Computed values

Q: What does DD-r²SCAN give for vanadium on the Zr site in baddeleyite (ZrO$_2$) (overall spin moment 2 μB when the defect charge is -1, 3 μB when it is -2)?
A: The (-/2-) double acceptor level above the valence band is 4.76 eV and the (-/2-) double acceptor level below the conduction band is 1.25 eV.